According to r2SCAN+rVV10, Fr2VSeS2 (C2/m, monoclinic) has an electron density of states mass of 6.8 m_e, an effective density of conduction states at 300 K of 4.4e+20 per cm³, a distance to the next conduction band of 0.29 eV, a hole mass of 5.9 m_e, a hole density of states mass of 8.2 m_e and an effective density of valence states at 300 K of 5.9e+20 per cm³.
According to r2SCAN+U, Cd2Cr3O8 (P-1) has an electron density of states mass of 4.9 m_e, an effective density of conduction states at 300 K of 2.7e+20 per cm³, a distance to the next conduction band of its spin of 0.08 eV, a distance to the conduction bottom of the other spin of 1.76 eV, a hole mass of 2.8 m_e and a hole density of states mass of 3.8 m_e.
According to DFT (r2SCAN), phenakite (Be2SiO4) has an electron density of states mass of 0.51 m_e, an effective density of conduction states at 300 K of 9.2e+18 per cm³, a distance to the next conduction band of 2.29 eV, a hole mass of 3.7 m_e, a hole density of states mass of 5.3 m_e and an effective density of valence states at 300 K of 3e+20 per cm³.
According to r2SCAN+rVV10, C16H26Cu2N4O12 (P-1, triclinic) has an electron density of states mass of 21 m_e, an effective density of conduction states at 300 K of 2.3e+21 per cm³, a distance to the next conduction band of its spin of 0.45 eV, a hole density of states mass of 18 m_e, an effective density of valence states at 300 K of 2e+21 per cm³ and a distance to the next valence band of its spin of 0.58 eV.
At the DFT (r2SCAN) level, Ca2LaCu2GaO7 (Ima2, orthorhombic) shows an electron density of states mass of 1.5 m_e, an effective density of conduction states at 300 K of 4.8e+19 per cm³, a distance to the next conduction band of its spin of 0.00 eV, a hole mass of 0.68 m_e, a hole density of states mass of 2.2 m_e and an effective density of valence states at 300 K of 7.9e+19 per cm³.
At the r2SCAN+rVV10 level, BaAgRhCl6 (P312, trigonal) shows an electron density of states mass of 4.5 m_e, an effective density of conduction states at 300 K of 2.4e+20 per cm³, a distance to the next conduction band of 0.12 eV, a hole mass of 5.9 m_e, a hole density of states mass of 7.1 m_e and an effective density of valence states at 300 K of 4.8e+20 per cm³.
At the r2SCAN+U level, SrCrO3 (P4/mbm, tetragonal) shows an electron density of states mass of 27 m_e, an effective density of conduction states at 300 K of 3.5e+21 per cm³, a distance to the next conduction band of its spin of 0.00 eV, a hole mass of 2.8 m_e, a hole density of states mass of 6.6 m_e and an effective density of valence states at 300 K of 4.2e+20 per cm³.
At the r2SCAN+rVV10 level, ordered Rb0.75K0.25Cl (Pm-3m, cubic) shows an electron density of states mass of 0.43 m_e, an effective density of conduction states at 300 K of 7.2e+18 per cm³, a distance to the next conduction band of 1.00 eV, a hole mass of 3.5 m_e, a hole density of states mass of 9.3 m_e and an effective density of valence states at 300 K of 7.1e+20 per cm³.
According to r2SCAN+rVV10, CsNiPS4 (I4/mcm, tetragonal) has an electron density of states mass of 2.1 m_e, an effective density of conduction states at 300 K of 7.6e+19 per cm³, a distance to the next conduction band of 0.30 eV, a hole mass of 5.2 m_e, a hole density of states mass of 9.3 m_e and an effective density of valence states at 300 K of 7.1e+20 per cm³.
At the DFT (r2SCAN) level, La2PdRhO6 (C2/m, monoclinic) shows an electron density of states mass of 6.8 m_e, an effective density of conduction states at 300 K of 4.5e+20 per cm³, a distance to the next conduction band of its spin of 0.88 eV, a hole mass of 3.3 m_e, a hole density of states mass of 5.9 m_e and an effective density of valence states at 300 K of 3.6e+20 per cm³.
According to DFT (r2SCAN), Cs2KIrO6 (Fm-3m, cubic) has an electron density of states mass of 2.7 m_e, an effective density of conduction states at 300 K of 1.1e+20 per cm³, a distance to the next conduction band of 0.35 eV, a hole mass of 7.8 m_e, a hole density of states mass of 21 m_e and an effective density of valence states at 300 K of 2.3e+21 per cm³.
According to r2SCAN+rVV10, C14H28N4O18S2V2 (P-1, triclinic) has an electron density of states mass of 16 m_e, an effective density of conduction states at 300 K of 1.7e+21 per cm³, a distance to the next conduction band of its spin of 0.41 eV, a hole density of states mass of 24 m_e, an effective density of valence states at 300 K of 3e+21 per cm³ and a distance to the next valence band of its spin of 1.56 eV.
At the r2SCAN+U level, ZnCrVO4 (Imma) shows an electron density of states mass of 2.6 m_e, an effective density of conduction states at 300 K of 1.1e+20 per cm³, a distance to the next conduction band of its spin of 0.24 eV, a distance to the conduction bottom of the other spin of 0.85 eV, a hole mass of 2.9 m_e and a hole density of states mass of 2.4 m_e.
According to DFT (r2SCAN), K2NaTlF6 (Fm-3m, cubic) has an electron density of states mass of 0.76 m_e, an effective density of conduction states at 300 K of 1.7e+19 per cm³, a distance to the next conduction band of 4.48 eV, a hole mass of 17 m_e, a hole density of states mass of 34 m_e and an effective density of valence states at 300 K of 5e+21 per cm³.
At the r2SCAN+rVV10 level, CsYCuCl5 (C2/c) shows an electron density of states mass of 1.1 m_e, an effective density of conduction states at 300 K of 2.7e+19 per cm³, a distance to the next conduction band of 0.30 eV, a hole mass of 9.5 m_e, a hole density of states mass of 11 m_e and an effective density of valence states at 300 K of 9.6e+20 per cm³.
According to DFT (r2SCAN), BaBi2B4O10 (P2_1/c, monoclinic) has an electron density of states mass of 2.5 m_e, an effective density of conduction states at 300 K of 1e+20 per cm³, a distance to the next conduction band of 0.04 eV, a hole mass of 3.8 m_e, a hole density of states mass of 7.2 m_e and an effective density of valence states at 300 K of 4.8e+20 per cm³.
At the DFT (r2SCAN) level, AlCrS3 (Pnma) shows an electron density of states mass of 4.1 m_e, an effective density of conduction states at 300 K of 2.1e+20 per cm³, a distance to the next conduction band of its spin of 0.00 eV, a hole mass of 2.5 m_e, a hole density of states mass of 5.5 m_e and an effective density of valence states at 300 K of 3.2e+20 per cm³.
At the DFT (r2SCAN) level, Tl2SnF4 (P2_1/m, monoclinic) shows an electron density of states mass of 1.3 m_e, an effective density of conduction states at 300 K of 3.6e+19 per cm³, a distance to the next conduction band of 0.58 eV, a hole mass of 1.2 m_e, a hole density of states mass of 1.9 m_e and an effective density of valence states at 300 K of 6.6e+19 per cm³.
According to DFT (r2SCAN), RbYMo2O8 (P-3m1) has an electron density of states mass of 2.9 m_e, an effective density of conduction states at 300 K of 1.2e+20 per cm³, a distance to the next conduction band of 0.00 eV, a hole mass of 3.9 m_e, a hole density of states mass of 10 m_e and an effective density of valence states at 300 K of 8.5e+20 per cm³.
According to DFT (r2SCAN), MgAs2O6 (P6_3/mcm, hexagonal) has an electron density of states mass of 0.39 m_e, an effective density of conduction states at 300 K of 6.2e+18 per cm³, a distance to the next conduction band of 1.15 eV, a hole mass of 2.6 m_e, a hole density of states mass of 15 m_e and an effective density of valence states at 300 K of 1.4e+21 per cm³.
At the r2SCAN+rVV10 level, CsHfSe2F (P21/m) shows an electron density of states mass of 4.3 m_e, an effective density of conduction states at 300 K of 2.2e+20 per cm³, a distance to the next conduction band of 0.35 eV, a hole mass of 0.46 m_e, a hole density of states mass of 1.9 m_e and an effective density of valence states at 300 K of 6.8e+19 per cm³.
At the r2SCAN+U level, CaV4O6 (P21/m) shows an electron density of states mass of 4.2 m_e, an effective density of conduction states at 300 K of 2.2e+20 per cm³, a distance to the next conduction band of its spin of 0.00 eV, a hole mass of 4.7 m_e, a hole density of states mass of 7.2 m_e and an effective density of valence states at 300 K of 4.9e+20 per cm³.
According to DFT (r2SCAN), ScAl2F9 (P-3m1, trigonal) has an electron density of states mass of 42 m_e, an effective density of conduction states at 300 K of 6.9e+21 per cm³, a distance to the next conduction band of 0.00 eV, a hole mass of 3.4 m_e, a hole density of states mass of 15 m_e and an effective density of valence states at 300 K of 1.5e+21 per cm³.
According to DFT (r2SCAN), Ba3Ti2O7 (Fmm2) has an electron density of states mass of 2.5 m_e, an effective density of conduction states at 300 K of 1e+20 per cm³, a distance to the next conduction band of 0.02 eV, a hole mass of 5.0 m_e, a hole density of states mass of 11 m_e and an effective density of valence states at 300 K of 9e+20 per cm³.
At the DFT (r2SCAN) level, ZnTiTeO6 (P-31c) shows an electron density of states mass of 1.3 m_e, an effective density of conduction states at 300 K of 3.9e+19 per cm³, a distance to the next conduction band of 0.00 eV, a hole mass of 5.3 m_e, a hole density of states mass of 20 m_e and an effective density of valence states at 300 K of 2.3e+21 per cm³.
At the r2SCAN+U level, FrNiCoF6 (Imma) shows an electron density of states mass of 8.2 m_e, an effective density of conduction states at 300 K of 5.9e+20 per cm³, a distance to the next conduction band of its spin of 0.08 eV, a distance to the conduction bottom of the other spin of 3.66 eV, a hole mass of 2.5 m_e and a hole density of states mass of 1.8 m_e.
At the r2SCAN+rVV10 level, CsRbHfCl6 (P-31c, trigonal) shows an electron density of states mass of 9.8 m_e, an effective density of conduction states at 300 K of 7.6e+20 per cm³, a distance to the next conduction band of 0.00 eV, a hole mass of 5.5 m_e, a hole density of states mass of 9.2 m_e and an effective density of valence states at 300 K of 7e+20 per cm³.
According to r2SCAN+rVV10, Tl2AgCuI4 (I-42m, tetragonal) has an electron density of states mass of 0.49 m_e, an effective density of conduction states at 300 K of 8.6e+18 per cm³, a distance to the next conduction band of 1.45 eV, a hole mass of 4.2 m_e, a hole density of states mass of 8.2 m_e and an effective density of valence states at 300 K of 5.9e+20 per cm³.
According to DFT (r2SCAN), Na5V2N5 (C2/m, monoclinic) has an electron density of states mass of 7.4 m_e, an effective density of conduction states at 300 K of 5.1e+20 per cm³, a distance to the next conduction band of 0.01 eV, a hole mass of 1.7 m_e, a hole density of states mass of 8.2 m_e and an effective density of valence states at 300 K of 5.9e+20 per cm³.
According to r2SCAN+rVV10, GaTeSe2 (Pm) has an electron density of states mass of 0.43 m_e, an effective density of conduction states at 300 K of 7.2e+18 per cm³, a distance to the next conduction band of 0.31 eV, a hole mass of 1.1 m_e, a hole density of states mass of 2.9 m_e and an effective density of valence states at 300 K of 1.2e+20 per cm³.
At the r2SCAN+rVV10 level, ZnPt(NH3)4(C2O4)2·4H2O (Immm, orthorhombic) shows an electron density of states mass of 14 m_e, an effective density of conduction states at 300 K of 1.3e+21 per cm³, a distance to the next conduction band of 0.05 eV, a hole mass of 8.9 m_e, a hole density of states mass of 13 m_e and an effective density of valence states at 300 K of 1.1e+21 per cm³.
At the DFT (r2SCAN) level, Li7CmO6 (P1, triclinic) shows an electron density of states mass of 5.6 m_e, an effective density of conduction states at 300 K of 3.3e+20 per cm³, a distance to the next conduction band of its spin of 0.13 eV, a distance to the conduction bottom of the other spin of 1.92 eV, a hole mass of 2.4 m_e and a hole density of states mass of 2.5 m_e.